At the DFT-r2SCAN level, Rb₂PtF₄Cl₂ (I4/mmm, no. 139) shows an enthalpy of formation of -2.1 eV per atom.

At the DFT-r2SCAN level, Nb₂VC₃ (P4/mmm, no. 123) shows an enthalpy of formation of -0.6 eV per atom.

According to TM, TaSi (I41md) has an enthalpy of formation of -0.2 eV per atom.

At the RPA@r²SCAN level, V₂Mo (Fmmm, no. 69) shows an enthalpy of formation of 0.0 eV per atom.

According to RPA@r²SCAN, TiNb₂Mo (Fm3̄m, no. 225) has an enthalpy of formation of 0.0 eV per atom.

According to DFT-PBEsol, TiTaMoAl (Pmmm, no. 47) (remark: doubtful: it relaxed to a cell whose proportions differ from the given one's by over 8%) has an enthalpy of formation of -0.2 eV per atom.

At the DFT-PBEsol level, Zn₃InAl (P6₃mc, no. 186) shows an enthalpy of formation of 0.1 eV per atom.

At the r²SCAN+D4 level, Ga7N2P5 (R3m) shows an enthalpy of formation of -0.4 eV per atom.

At the DFT (LDA) level, Ba₄As₂ClBr (P2/m, no. 10) (remark: doubtful: it includes the strain energy of another functional's geometry) shows an enthalpy of formation of -1.7 eV per atom.

At the DFT-PBEsol level, Fr₂Rb₄IBr₅ (C2/m, no. 12) shows an enthalpy of formation of -1.8 eV per atom.

At the DFT-HSE06 level, Cu₂GaAlSe₂S₂ (P1, no. 1) shows an enthalpy of formation of -0.8 eV per atom.

According to DFT-r2SCAN, CsSrIrH₆ (F4̄3m, no. 216) has an enthalpy of formation of -0.5 eV per atom.

According to r²SCAN+rVV10, C15 LaRh₂ (Fd3̄m, no. 227) has an enthalpy of formation of -0.7 eV per atom.

According to DFT-r2SCAN, WNi₂ (Cmcm, no. 63) has an enthalpy of formation of 0.0 eV per atom.

According to SOGGA, RuPd2NiGe2 (P-4m2) has an enthalpy of formation of -0.4 eV per atom.

At the DFT-PBEsol level, HfNbCN (Pmma) shows an enthalpy of formation of -1.1 eV per atom.

According to DFT (LDA), Sc2ZrMg (Pmm2) has an enthalpy of formation of 0.0 eV per atom.

According to RPA@r²SCAN, TaNbVN3 (Amm2) (remark: doubtful: it includes the strain energy of another functional's geometry) has an enthalpy of formation of -1.2 eV per atom.

According to rVV10, Sn4TeS5 (Cm) has an enthalpy of formation of -0.4 eV per atom.

According to DFT (LDA), Ca₂Co₄B₄ON (Cmmm, no. 65) (remark: doubtful: it includes the strain energy of another functional's geometry) has an enthalpy of formation of -0.9 eV per atom.

According to DFT-HSE06, BeAg₂PbO₄ (I4̄, no. 82) (remark: doubtful: it includes the strain energy of another functional's geometry) has an enthalpy of formation of -0.9 eV per atom.

At the SG4 level, La₄AuGa (P4/mmm, no. 123) shows an enthalpy of formation of -0.4 eV per atom.

At the AM05 level, Ta3NbPd8 (C2/m) shows an enthalpy of formation of -0.5 eV per atom.

According to DFT (LDA), InSn (P4/mmm, no. 123) has an enthalpy of formation of 0.0 eV per atom.